{"formula": "YTaO4", "sg": "P21", "case": "+1% biaxial strain in the (001) plane", "xc": "PBEsol", "mean electron effective mass [m_e]": 1.34}
{"formula": "La5YO9", "sg": "R3", "case": "+1.2% biaxial strain in the (0001) plane", "xc": "PBEsol", "mean electron effective mass [m_e]": 1.20}